Simulation summary

- reaction AlH2(hfac)* → AlH(hfac)* + H* on Al/Cu-terminated η2-CuAl(001) (axes b < c < a), hfac: hexafluoroacetylacetonate: rev-vdW-DF2 breaking Al-H bond distance at the TS 3.92 Å, magnitude of the imaginary vibrational wavenumber at the saddle point, slab kept rigid 250 cm-1, q$_{Bader}$(ads) at the TS -2.04 e, ΔZPE‡ (forward) -0.07 eV
- reaction AlH(N(CH3)2)2* → Al(N(CH3)2)2* + H* on Al-terminated D023-ZrAl3(110): rev-vdW-DF2 breaking Al-H bond distance at the TS 3.02 Å, magnitude of the imaginary vibrational wavenumber at the saddle point, slab kept rigid 316 cm-1, q$_{Bader}$(ads) at the TS -1.44 e, ΔZPE‡ (forward) -0.07 eV